DFT results

When β-silicon carbide is calculated with WC, the calculated E$_{g}$^dir is 4.467 eV. Experiment gives it a smallest direct gap of 5.8 eV (3C, X5v-X1c critical point transition, assigned with band calculation, reflectivity).